Simulation summary

[SCAN] IrMo2O6 (P42/mnm): mean atomic volume = 10.9 Å^3/atom
[r2SCAN+rVV10] monoclinic Tb4FeCr3O12 (P2/m, no. 10): phonon mean-free-path at a normalised accumulated thermal conductivity of 0.5 at 300 K (Peierls–Boltzmann equation, r²SCAN) = 37.4 nm, fractional four-phonon contribution to the inverse lifetime of heat-carrying phonons at 300 K from Boltzmann transport theory at the r2SCAN level = 6.3 %
[hybrid DFT (HSE06)] rhombohedral CaLuAgTe3 (R3m, no. 160): calculated E_g (direct) = 2.54 eV
[DFT (r2SCAN)] orthorhombic CuAl4As3TeSe (Imm2, no. 44): mean atomic volume = 23.5 Å^3/atom